First-principles data

compound	case	functional	remark	result
Ge (Fd-3m) with V on 3.12% of the Ge sites (1.4×10²¹ cm⁻³)	periodic array of neutral dopants, at the undoped r2SCAN lattice	r2SCAN meta-GGA	not checked against measurements	calculated lattice-strain component of ΔE_g upon doping -0.021 eV
monoclinic HfO2(001) film on an amorphous SiO2 substrate	O atom (bonded to 4 Hf at 2.16 to 2.30 Å; 3.1 Å from the defect's centre; 5.2 Å into the monoclinic HfO2 from the interface) at interstitial H (charge +1; 5.6 Å into the monoclinic HfO2 from the interface) in a stack	HSE06 ΔSCF	atoms' shifts narrowly missed their lab check; one small model of the interface	O 1s binding energy shift with respect to the average peak position within the monoclinic HfO2 without the defect 0.65 eV